- first-order saddle point of the gas-phase ligand-exchange reaction Nb(CH3)3Cl2 + SiH3N(CH3)2 -> Nb(N(CH3)2)(CH3)3Cl + SiH3Cl, reaction path with spin multiplicity 1: ωB97X-D3(BJ) interatomic distance R(Nb-Cl) of the cleaving bond 2.81 Å, breaking-bond Nb-Cl MBO 0.38, interatomic distance R(Si-N) of the cleaving bond 2.33 Å, breaking-bond Si-N MBO 0.30, r_Nb–N (forming bond) 2.03 Å, Mayer bond order of the forming Nb-N bond 0.74